DFT results

Task: estimate the GGA-PBEsol result for TiZrHfSe₆ (P3m1, trigonal).
Answer: ΔHf -0.97 eV per atom